Simulation summary

When Cl6HgPbTl2 [R3, #146] is calculated with r2SCAN+rVV10, the mercury 5d occupation number per atom is 10, the band center ε_5d − E_VBM of occupied Hg states is -5.76 eV, the chlorine 3p occupation number per atom is 5.5 and the band center ε_3p − E_VBM of occupied Cl states is -2.12 eV.

When NiO6Sc2Sn [R3, #146] is calculated with r2SCAN+U, the nickel 3d occupation number per atom is 8.2, the band center ε_3d − E_VBM of occupied Ni states is -2.23 eV, the scandium 3d occupation number per atom is 1.2, the band center ε_3d − E_VBM of occupied Sc states is -2.67 eV, the tin 5s occupation number per atom is 0.6 and the band center ε_5s − E_VBM of occupied Sn states is -6.35 eV.

When CuLiPa2Se6 [P1, #1] is calculated with r2SCAN+rVV10, the copper 3d occupation number per atom is 9.7, the band center ε_3d − E_VBM of occupied Cu states is -1.73 eV, the protactinium 6d occupation number per atom is 2.8, the protactinium 5f occupation number per atom is 1.7, the band center ε_5f − E_VBM of occupied Pa states is -1.21 eV and the selenium 4p occupation number per atom is 4.4.

When LaPtGa6 [P4/mmm] is calculated with DFT-r2SCAN, the gallium 4s occupation number per atom is 1.0, the occupied Ga 4s band centre relative to E_F is -6.92 eV, the gallium 4p occupation number per atom is 2.1 and the occupied Ga 4p band centre relative to E_F is -3.71 eV.

When C6Li4O18V3 [P-1, #2] is calculated with r2SCAN+U, the vanadium 3d occupation number per atom is 3.2, the occupied V 3d band centre relative to E_F is -2.51 eV, the carbon 2p occupation number per atom is 1.4, the occupied C 2p band centre relative to E_F is -8.73 eV, the oxygen 2p occupation number per atom is 4.8 and the occupied O 2p band centre relative to E_F is -5.91 eV.

When BaNiO6Ru [C2, #5] is calculated with r2SCAN+U, the barium 5p occupation number per atom is 5.9, the band center ε_5p − E_VBM of occupied Ba states is -10.88 eV, the nickel 3d occupation number per atom is 8.0, the band center ε_3d − E_VBM of occupied Ni states is -3.42 eV, the ruthenium 4d occupation number per atom is 5.3 and the band center ε_4d − E_VBM of occupied Ru states is -5.31 eV.

When CrF6In3 [P4/mnc, #128] is calculated with r2SCAN+U, the indium 5s occupation number per atom is 1.8, the band center ε_5s − E_VBM of occupied In states is -2.03 eV, the indium 5p occupation number per atom is 0.5, the band center ε_5p − E_VBM of occupied In states is -4.30 eV, the chromium 3d occupation number per atom is 3.9 and the band center ε_3d − E_VBM of occupied Cr states is -2.88 eV.

When ErLi2PmSe4 [P2/m, #10] is calculated with DFT-r2SCAN, the promethium 5d occupation number per atom is 1.9, the erbium 5d occupation number per atom is 1.8, the selenium 4p occupation number per atom is 4.8 and the band center ε_4p − E_VBM of occupied Se states is -1.84 eV.

When La3Ni2Zn4 [C2/m, #12] is calculated with DFT-r2SCAN, the lanthanum 5d occupation number per atom is 2.6, the occupied La 5d band centre relative to E_F is -2.05 eV, the lanthanum 4f occupation number per atom is 0.2, the occupied La 4f band centre relative to E_F is -1.32 eV, the nickel 3d occupation number per atom is 8.9 and the occupied Ni 3d band centre relative to E_F is -1.68 eV.

When FMn2O3 [Cmcm, #63] is calculated with r2SCAN+U, the manganese 3d occupation number per atom is 4.8, the band center ε_3d − E_VBM of occupied Mn states is -3.98 eV, the oxygen 2p occupation number per atom is 5.0, the band center ε_2p − E_VBM of occupied O states is -3.15 eV, the fluorine 2p occupation number per atom is 5.6 and the band center ε_2p − E_VBM of occupied F states is -5.28 eV.

When Ce2N4Pu [Pbam, #55] is calculated with DFT-r2SCAN, the cerium 5d occupation number per atom is 1.6, the band center ε_5d − E_VBM of occupied Ce states is -3.15 eV, the cerium 4f occupation number per atom is 0.9, the band center ε_4f − E_VBM of occupied Ce states is -1.83 eV, the plutonium 6d occupation number per atom is 1.6 and the band center ε_6d − E_VBM of occupied Pu states is -3.25 eV.

When B8Ir6Ta7 [P6/m, #175] is calculated with DFT-r2SCAN, the tantalum 5d occupation number per atom is 3.9, the occupied Ta 5d band centre relative to E_F is -4.00 eV, the iridium 5d occupation number per atom is 7.8, the occupied Ir 5d band centre relative to E_F is -4.18 eV, the boron 2p occupation number per atom is 2.6 and the occupied B 2p band centre relative to E_F is -5.51 eV.